First-principles data

- gaseous SnH2Et, name: ethyldihydridotin: binary-encounter-Bethe (BEB) theory on Hartree-Fock orbitals with an ωB97M-V threshold (remark: not checked against measurements) peak electron-impact total ionization cross section (TICS) 10.7 Å², incident electron energy at maximum ionization cross section 62 eV
- gaseous AlH2(NEtMe), name: (ethylmethylamido)dihydridoaluminium: binary-encounter-Bethe (BEB) theory on Hartree-Fock orbitals with an ωB97M-V threshold (remark: not checked against measurements) peak electron-impact total ionization cross section (TICS) 14.1 Å², incident electron energy at maximum ionization cross section 70 eV
- gaseous Ni(CO)3(CNMe), name: tricarbonyl(methyl isocyanide)nickel: binary-encounter-Bethe (BEB) theory on Hartree-Fock orbitals with an ωB97M-V threshold (remark: not checked against measurements; its ionization threshold is unsure; Hartree-Fock's electronic state may differ from DFT's) peak electron-impact total ionization cross section (TICS) 16.4 Å², incident electron energy at maximum ionization cross section 102 eV
- gaseous Cl2O, name: dichlorine monoxide: binary-encounter-Bethe (BEB) theory on Hartree-Fock orbitals with an ωB97M-V threshold peak electron-impact total ionization cross section (TICS) 7.38 Å²
- gaseous SiCl3(NEt2), name: trichloro(diethylamino)silane: binary-encounter-Bethe (BEB) theory on Hartree-Fock orbitals with an ωB97M-V threshold (remark: not checked against measurements) peak electron-impact total ionization cross section (TICS) 23.6 Å², incident electron energy at maximum ionization cross section 74 eV
- gaseous GeMe3(vinyl), name: trimethyl(vinyl)germane: binary-encounter-Bethe (BEB) theory on Hartree-Fock orbitals with an ωB97M-V threshold (remark: not checked against measurements) peak electron-impact total ionization cross section (TICS) 17.0 Å², incident electron energy at maximum ionization cross section 70 eV
- gaseous AlH(nBu), name: butylhydridoaluminium: binary-encounter-Bethe (BEB) theory on Hartree-Fock orbitals with an ωB97M-V threshold (remark: not checked against measurements) peak electron-impact total ionization cross section (TICS) 14.7 Å², incident electron energy at maximum ionization cross section 66 eV
- gaseous CoBr(CO), name: bromo(carbonyl)cobalt: binary-encounter-Bethe (BEB) theory on Hartree-Fock orbitals with an ωB97M-V threshold (remark: not checked against measurements; Hartree-Fock's electronic state may differ from DFT's) peak electron-impact total ionization cross section (TICS) 9.69 Å², incident electron energy at maximum ionization cross section 80 eV
- gaseous Ag(Me-amd), name: (N,N'-dimethylacetamidinato)silver: binary-encounter-Bethe (BEB) theory on Hartree-Fock orbitals with an ωB97M-V threshold (remark: not checked against measurements; Hartree-Fock's electronic state may differ from DFT's) peak electron-impact total ionization cross section (TICS) 20.4 Å², incident electron energy at maximum ionization cross section 78 eV
- gaseous Mo(iPrCp)2, name: bis(isopropylcyclopentadienyl)molybdenum: binary-encounter-Bethe (BEB) theory on Hartree-Fock orbitals with an ωB97M-V threshold (remark: not checked against measurements; Hartree-Fock's electronic state may differ from DFT's) peak electron-impact total ionization cross section (TICS) 42.8 Å², incident electron energy at maximum ionization cross section 73 eV
- gaseous Zr(OMe)4(OH2), name: aquatetramethoxozirconium: binary-encounter-Bethe (BEB) theory on Hartree-Fock orbitals with an ωB97M-V threshold (remark: not checked against measurements; Hartree-Fock's electronic state may differ from DFT's) peak electron-impact total ionization cross section (TICS) 23.5 Å², incident electron energy at maximum ionization cross section 86 eV
- gaseous AlMe3(PH3), name: trimethyl(phosphine)aluminium: binary-encounter-Bethe (BEB) theory on Hartree-Fock orbitals with an ωB97M-V threshold (remark: not checked against measurements) peak electron-impact total ionization cross section (TICS) 17.5 Å², incident electron energy at maximum ionization cross section 66 eV
- gaseous ZnEt(NiPr2), name: (diisopropylamido)(ethyl)zinc: binary-encounter-Bethe (BEB) theory on Hartree-Fock orbitals with an ωB97M-V threshold (remark: not checked against measurements) peak electron-impact total ionization cross section (TICS) 26.4 Å², incident electron energy at maximum ionization cross section 77 eV
- gaseous Bi(OH)3, name: trihydroxobismuth: binary-encounter-Bethe (BEB) theory on Hartree-Fock orbitals with an ωB97M-V threshold (remark: not checked against measurements) peak electron-impact total ionization cross section (TICS) 8.99 Å², incident electron energy at maximum ionization cross section 86 eV
- gaseous CNMe, name: methyl isocyanide: binary-encounter-Bethe (BEB) theory on Hartree-Fock orbitals with an ωB97M-V threshold peak electron-impact total ionization cross section (TICS) 5.96 Å²
- gaseous AsEt3, name: triethylarsine: binary-encounter-Bethe (BEB) theory on Hartree-Fock orbitals with an ωB97M-V threshold (remark: not checked against measurements) peak electron-impact total ionization cross section (TICS) 20.7 Å², incident electron energy at maximum ionization cross section 70 eV